Calculated properties

Crystal & Symmetry & System & Method & DOS within ~0.2 eV of E_F [states/eV per atom] \\
\hline
AgCuAl & P21/m & (010)-oriented surface, 11.0 Å thin film & SOGGA & 0.266 \\